Simulation summary

At the LC-ωPBE-D3(BJ)/SMD//B3LYP-D4 level, attack by H2PO4⁻(aq) on the SiON model cluster Si(NH2)3-OSiH3 with rupture of the Si–O bond (associative alternative to the lowest reaction path identified, at 1 M etchant with 3 more explicit waters) (remark: this method missed its lab check) shows a ΔG‡ at 25 °C (maximum rise in G from the reactants or any prior minimum) of 100.0 kJ mol⁻¹.
According to LC-ωPBE-D3(BJ)/SMD//B3LYP-D4, Si-H bond oxidation by ClO⁻ in water (Si cluster model Si(SiH3)F2-H) (3 extra explicit H2O, [etchant] = 1 M, multistep oxidation pathway) (remark: this method missed its lab check; only the oxidant's O transfer was searched, and its Cl transfer may be much faster) has a ΔG‡ at 25 °C (maximum rise in G from the reactants or any prior minimum) of 74.6 kJ mol⁻¹ and a log10(k_Eyring/s⁻¹) per bond at 25 °C with 1 mol/L etchant of -0.3.
According to LC-ωPBE-D3(BJ)/SMD//B3LYP-D4, the aqueous cleavage of the Si-Si bond of SiF3-Si(GeH3)3 (a cluster model of SiGe) by OH⁻ (3 further explicit waters, etchant at 1 mol/L, associative path) (remark: this method missed its lab check) has a ΔG‡ at 25 °C (maximum rise in G from the reactants or any prior minimum) of 74.9 kJ mol⁻¹ and a log10(k_Eyring/s⁻¹) per bond at 25 °C with 1 mol/L etchant of -0.3.
According to ωB97M-V/SMD//B3LYP-D4, the aqueous-phase attack of the OH⁻ ion that cleaves the Si–N bond of Si(NH2)2F-NHSiH3 (a cluster representing silicon nitride) (plus 6 explicit H2O, etchant conc. 1 M, proceeding associatively) (remark: this method missed its lab check; ωB97M-V's Si-N barriers are far below those from measured etch rates) has a ΔG‡ at 25 °C (maximum rise in G from the reactants or any prior minimum) of 44.9 kJ mol⁻¹, a log10(k_Eyring/s⁻¹) per bond at 25 °C with 1 mol/L etchant of 4.9 and a dilute-limit log k at 25 °C (k = second-order Eyring rate constant per bond in M⁻¹ s⁻¹) of 4.9.